Compound, Case, Method, Remark, "Permeation activation energy E_P (maximum along the most favorable pathway through the glass, measured from the free gas) [eV]", "Diffusion barrier (highest point on the lowest-barrier path through the glass, relative to the lowest-energy site) [eV]", Zero-point contribution to the permeation barrier [eV]
amorphous SiO2 of low density, "one NH3 molecule, at one cell's bottleneck, in a ring of 9 Si and 9 O atoms, centred 2.26 Å from the nearest atom of the undisturbed glass, closest contact H to O 2.16 Å", r2SCAN+rVV10, not checked against measurements; the glass is a bond-switching model; a lower path may be missing, 0.18, 0.95, 0.10